DFT results

We ran LAK on r2SCAN geometries on a Zn atom (bonded to 4 O; 3.26 Å from the defect) at an O vacancy holding two H (charge +2; as one H on metal and a hydroxyl; the missing O was bonded to 3 In and 1 Ga; nearest metals Ga at 1.9 Å, In at 2.3 Å, In at 2.4 Å, In at 2.6 Å and In at 3.5 Å) in amorphous InGaZnO4 of low density (5.53 g/cm³) (remark: such values missed their lab check; a learned potential made the glass; includes a lasting rearrangement of the glass) and found that its ⁶⁷Zn quadrupole coupling constant (C_Q) is -23.7 MHz.

We ran r2SCAN+rVV10 on TaF5 on clean anatase TiO2(101) (molecular adsorbate, areal density 0.86 nm⁻²) (remark: not checked against measurements; counts from the monomer, though the vapour can be largely dimers) and found that its E_ads (negative for stable adsorption) is -2.28 eV.

When SiCl3I/MoSi2(10-11) (hexagonal phase, Si termination) is calculated with optB88-vdW//rev-vdW-DF2 (remark: the same calculation in rev-vdW-DF2 missed its lab check on binding energies), the harmonic ΔG_ads at 200 °C, 10 Pa is 0.63 eV, the harmonic ΔG_ads at 300 °C, 10 Pa is 0.88 eV and the harmonic ΔG_ads at 400 °C, 10 Pa is 1.13 eV.

We ran B2GP-PLYP-D3(BJ)//ωB97X-D3(BJ) on the gas-phase ion-pair formation e⁻ + AlF3(thf) → AlF2(thf)⁺ + F⁻ + e⁻ (thf: tetrahydrofuran) (remark: not checked against measurements) and found that its thermochemical threshold E_th(0 K) is 9.47 eV.

When an O atom (bonded to 2 Ga and 1 Zn; to 1 In, 2 Ga and 1 Zn without the defect; 2.49 Å from the defect) at an O vacancy (charge +2; the missing O was bonded to 2 In and 2 Zn; nearest metals Zn at 2.5 Å, Zn at 2.5 Å, In at 2.5 Å, In at 3.0 Å and Zn at 3.1 Å) in amorphous 2:1:3 indium-gallium-zinc oxide is calculated with LAK on r2SCAN geometries (remark: such values missed their lab check; a learned potential made the glass), the ¹⁷O quadrupole coupling C_Q (eQV_zz/h) is 3.08 MHz.

We ran PBE0-D3(BJ)//ωB97X-D3(BJ) on dissociative electron attachment to gas-phase SnH3Cl yielding Cl⁻ and SnH3 (remark: not checked against measurements) and found that its thermochemical threshold E_th(0 K) is 0.40 eV.

When migration of the Zr_Mo–V_Mo pair in bcc molybdenum (path: the lowest for long-range travel) is calculated with r2SCAN meta-GGA, the diffusion energy barrier is 1.51 eV.

When aniline adsorbed on amorphous Si3N4 with 4.3 NH2 and 4.3 NH per nm² (molecular adsorbate, areal density 0.86 nm⁻²) is calculated with rev-vdW-DF2//r2SCAN+rVV10 (remark: not checked against measurements; one small patch, and a learned potential made the glass; the surface is metastable, as it has a lower form), the E_ads (negative for stable adsorption) is -0.81 eV.

We ran HSE06 ΔSCF on an O atom (bonded to 2 Si at 1.61 to 1.64 Å with an angle of 125°; 2.4 Å into the amorphous SiO2 from the SiO2/HfO2 interface nearest the channel's lower face) in a stack of HfO2/SiO2 gate stack on Si(001) (remark: atoms' shifts narrowly missed their lab check; one small model of the interface) and found that its O 1s XPS chemical shift referenced to the mean line in the interior of the amorphous SiO2 above the channel is -0.23 eV.

When an N atom (bonded to 2 C and Ta, and to Ir of the surface; one of 3 alike) of intact adsorbed Ta(NMe2)5 on bare Ir(111) (coverage 0.98 per nm²) is calculated with r2SCAN+rVV10 (remark: partly dissociated, with a bond stretched by over 18%), the N–C bond length is 1.48 Å, the N–Ta bond length is 2.28 Å, the d(N–Ir_surf) is 2.18 Å and the height along the surface normal, measured from the adsorbate-free slab's topmost heavy atom is 2.4 Å.

We ran transition-state theory on rev-vdW-DF2//r2SCAN+rVV10 on the reaction Ru(tmm)(CO)3 → C7H5O3Ru* + H* (by C-H scission; Ru(tmm)(CO)3 = tricarbonyl(trimethylenemethane)ruthenium) at a full inhibitor layer of acetic acid (bound by AcOH → C2H3O2* + ½ H2; 7.4 per nm²) on bare W(110) (1.48 nm² cell, gas at 10 Pa) (remark: not checked against measurements; from a constrained structure, not a true saddle; the final products' energy is unknown; the inhibitors move aside, over an unknown barrier; with estimated vibrations) and found that its log₁₀ of the net reaction rate per surface site (s⁻¹) at 150 °C, side reactions ignored is -60.7, its log₁₀ of the net reaction rate per surface site (s⁻¹) at 250 °C, side reactions ignored is -49.7 and its log₁₀ of the net reaction rate per surface site (s⁻¹) at 350 °C, side reactions ignored is -42.3.

We ran DFT (PBEsol) on cobalt disilicide(112) (fluorite structure, unreconstructed, vicinal to (111), terraces terminated by a complete Si-Co-Si trilayer, third most stable edge termination in PBEsol at mid-range chemical potentials, lowest-coordinated atom 4-fold Co, Si deficit of 1 per period relative to bulk plus terraces) (remark: not checked against measurements) and found that its work function Φ is 4.48 eV.

When ZrCu2P2 (P-3m1) (r2SCAN structure) is calculated with r2SCAN + Boltzmann transport with a constant relaxation time (remark: this method missed its lab check on Hall coefficients for a constant mean free path; the mean Hall coefficient's sign depends on the scattering that is assumed), the low-field ordinary Hall constant at 295 K for a field applied along the a direction (positive if hole-like) is -4.51 ×10⁻¹⁰ m³/C, the ordinary weak-field Hall coefficient at 295 K with the field along the c axis (negative for electron-like carriers) is 22.1 ×10⁻¹⁰ m³/C and the directional mean of the ordinary Hall coefficient for ω_cτ ≪ 1 at 295 K (R_H < 0 for electrons) is 4.36 ×10⁻¹⁰ m³/C.

When gaseous GeH3(SH)⁺ (doublet, cation of: (sulfanyl)germane) is calculated with ωB97X-D3(BJ), the centre-to-ligand Ge–H distance is 1.521 Å, the R_Ge–S is 2.362 Å, the H-Ge-H bond angle (min.) is 116 deg, the largest H–Ge–H bond angle is 118 deg and the H–Ge–S valence angle is 100 deg.

We ran transition-state theory on rev-vdW-DF2//r2SCAN+rVV10 (no better than guessing on published processes) on the initial uptake of RuO4 after the inhibitor benzotriazole (100 Pa; a layer with a one-molecule gap in each cell wherever it stays) on clean TiN(100) vs. amorphous Si3N4 (4.3 NH2/nm², 4.3 NH/nm²) (precursor partial pressure 10 Pa) (remark: this method missed its lab check on sticking probabilities; first steps on ideal surfaces, not a film's selectivity; one patch of a glass that a learned potential made; the slab has a lower form; this approach missed its lab check on selectivity; uptake on Si3N4 may be too low; uptake on TiN(100) is rough) and found that its log10 of the uptake rate ratio, TiN(100) versus Si3N4, 150 °C is -0.1, its log10 of the uptake rate ratio, TiN(100) versus Si3N4, 250 °C is -0.1 and its log10 of the uptake rate ratio, TiN(100) versus Si3N4, 350 °C is -0.3.

We ran RPBE on vacancy-trapped carbon in iron (Im-3m) (FM order, equilibrium vacancy population, CH4/H2 mixture at 1 bar per gas, ignoring compound formation) (remark: not checked against measurements) and found that its base-10 logarithm of the solid solubility of carbon at 100 °C in atoms per matrix atom is -35.7, its base-10 logarithm of the solid solubility of carbon at 400 °C in atoms per matrix atom is -17.0 and its base-10 logarithm of the solid solubility of carbon at 800 °C in atoms per matrix atom is -8.1.

When the Si(OH)3-OSiH3 cluster model of SiO2 at the second transition state of Si–O cleavage by F⁻(aq) (1 further explicit water, etchant at 1 mol/L, associative path; at this point: Si-O breaks) is calculated with B3LYP-D4/C-PCM, the r(Si–O_leaving) is 2.434 Å and the absolute value of the imaginary frequency is 99 cm⁻¹.

We ran ωB97X-D3(BJ) on gaseous InMe(OH2) (name: aqua(methyl)indium) and found that its Hirshfeld partial charge on indium is 0.20 e, its methyl ligand charge (Hirshfeld) is -0.32 e and its Hirshfeld charge on the aqua ligand is 0.12 e.

We ran ωB97M-V//ωB97X-D3(BJ) on the gas-phase reaction Hf(CH3)2Cp2 + HOSiH2OSiH2OH → Hf(OSiH2OSiH2OH)(CH3)Cp2 + CH4 (second reactant: a molecular model of a pair of neighbouring silanols; surface modeled: silica) (remark: not checked against measurements; a proton relay through the neighboring OH wasn't searched, and can be far lower) and found that its activation enthalpy ΔH‡ at 298 K for the singlet pathway from isolated reactants is 1.0 kJ/mol.

When an unsupported 12-cation-layer Hf0.5Zr0.5O2 (011) slab cleaved from the monoclinic P21/c phase (alternating Hf and Zr planes, bare surfaces) is calculated with LDA on r2SCAN+rVV10 geometries (remark: not checked against measurements), the specific surface energy (mean of both faces) is 1.76 J m-2, the energy with respect to the bulk monoclinic (P21/c) phase is 344.1 meV per cation and the magnitude of the vacuum potential step across the slab is 0.03 eV.

When the gas-phase dissociation N2F4⁺ → NF2⁺ + NF2 (parent molecule: tetrafluorohydrazine) is calculated with ωB97M-V//ωB97X-D3(BJ) (remark: not checked against measurements), the E_diss at 0 K is 0.98 eV.

When the (110) facet of CoAl, Al/Co-terminated, with adsorbed CO (0.91 nm² of surface per periodic cell) is calculated with rev-vdW-DF2, the work function of the adsorbate-covered surface at 9.9 per nm² is 5.91 eV, the average QTAIM (Bader) charge per adsorbate at 9.9 nm⁻² is -0.31 e, the work function of the adsorbate-covered surface at 11.0 per nm² is 5.88 eV, the average QTAIM (Bader) charge per adsorbate at 11.0 nm⁻² is -0.32 e, the work function of the adsorbate-covered surface at 13.2 per nm² is 5.88 eV and the average QTAIM (Bader) charge per adsorbate at 13.2 nm⁻² is -0.33 e.

We ran HISS on interstitial O in amorphous In-Zn oxide (In:Zn = 1:3) (at a site where it rests at charge 0 as a peroxide ion, with O bonded to Zn at 1.98 Å, In at 2.18 Å, and O bonded to Zn at 1.94 Å, Zn at 2.08 Å, In at 2.27 Å, Fermi level at the conduction band minimum, against ½O2) (remark: a learned potential made the glass; not checked against measurements, and a related check on crystals missed; one site in one model) and found that its defect formation energy E^f[X^q] for q = -2 is -1.38 eV.

When wurtzite GaN doped with 50% Lu on the cation sites (fully relaxed Ga24Lu24N48 supercell, one special quasi-random structure) is calculated with DFT (PBEsol) (remark: not checked against measurements), the thickness-extensional coupling factor squared, k_t² is 21.4 %.

When the reactant complex of the gas-phase addition Ta((CH3)3CN)(N(CH3)2)3 + CH3OH → Ta((CH3)3CNH)(N(CH3)2)3(CH3O) (total electron spin 0) is calculated with r2SCAN-D4//ωB97X-D3(BJ) (remark: not checked against measurements), the 298 K enthalpy referenced to the isolated reactants is -30.7 kJ/mol.

When the etch step (*Si)3SiF + H(g) → (*Si)2SiHF + *Si• (H• breaking the Si-Si back bond) on Si(111) with one F on each top Si atom (simulation cell with a 1.15 nm² cross-section parallel to the surface) is calculated with transition-state theory on HSE06-D3(BJ)//r2SCAN+rVV10 with a ωB97M-V cluster correction (remark: r2SCAN+rVV10 missed its lab check on barriers; semilocal DFT tends to lower or remove radicals' barriers; the saddle may be that of another motion), the common logarithm of the reaction frequency per free site in s⁻¹ at 25 °C, gas supplied at 1 Torr is 3.7, the common logarithm of the reaction frequency per free site in s⁻¹ at 250 °C, gas supplied at 1 Torr is 4.4 and the common logarithm of the reaction frequency per free site in s⁻¹ at 600 °C, gas supplied at 1 Torr is 4.8.

When [In(C3H4N2)2(H2O)4]³⁺(aq) (octahedral, singlet, ligand bound by 2 ring N, protonated at ring N ×2; ligand, in any protonation state: pyrazole) is calculated with B3LYP-D4/C-PCM with 12 explicit outer waters, the avg. d(In–N_ring) is 2.218 Å, the mean indium–oxygen distance for inner-sphere water ligands is 2.219 Å, the H-bond count with outer waters (solute as donor) is 9 and the count of accepted hydrogen bonds from outer-sphere water is 1.

We ran binary-encounter-Bethe (BEB) theory on Hartree-Fock orbitals with an ωB97M-V threshold on gaseous GeH3(tBu) (name: (tert-butyl)germane) (remark: not checked against measurements) and found that its total EI cross section (10 eV) is 0.0467 Å², its total EI cross section (12 eV) is 0.368 Å², its total EI cross section (15 eV) is 1.77 Å², its total EI cross section (20 eV) is 5.26 Å², its total EI cross section (30 eV) is 10.4 Å² and its total EI cross section (50 eV) is 14.4 Å².

When an unsupported 8-cation-layer ZrO2 (011) slab cleaved from the monoclinic P21/c phase (3 HF(ads) per side per cell, cell area 38 Å²) is calculated with r2SCAN+rVV10 (remark: not checked against measurements; sensitive to the arrangement of H), the magnitude of the vacuum potential step across the slab is 0.00 eV and the ΔIP vs. bare film (bulk VBM reference, mean of both surfaces) is 1.55 eV.

When a full inhibitor layer of HCOOH (bound by HCOOH + OH* → CHO2* + H2O) on SiOCH, modeled as methylated amorphous SiO2 with 2.8 Si-CH3 and 1.4 OH per nm² (lateral cell area 1.45 nm², 1.4 molecules per square nanometre) is calculated with r2SCAN+rVV10 (remark: another form might fill its gaps; one patch of a glass that a learned potential made; the full layer is unfavourable at 200 °C and 100 Pa; the slab may have a lower form), the largest pinhole diameter after desorption of the least strongly bound molecule is 12.3 Å, the vdW surface coverage fraction is 0.18, the diameter of the largest gap in the layer is 9.2 Å and the average layer height above the surface, taken at the molecules' uppermost atoms is 1.1 Å.

When scission of surface-bound Ru(CH2CHCH2)2 into surface-bound Ru(CH2CHCH2) and CH2CHCH2 on Ru(0001) is calculated with rev-vdW-DF2 (remark: this method puts whole depositions too far uphill), the surface reaction energy ΔE, each adsorbate in its own cell is -0.13 eV.

We ran B2GP-PLYP-D3(BJ)//ωB97X-D3(BJ) on the gas-phase dissociation SiF4(py) → SiF4 + pyridine (py: pyridine) (remark: not checked against measurements) and found that its bond strength (BDE, 0 K) is 0.36 eV.